First-principles data

compound, space group, functional, result
HfSSe/Bi2Te2S bilayer, -, HSE06 with a spin-orbit shift, computed band gap of Bi2Te2S 0.576 eV; computed band gap of HfSSe 1.411 eV
Au6Ge2Bi, C2/m, DFT-r2SCAN, EFG asymmetry (Bi) 0.09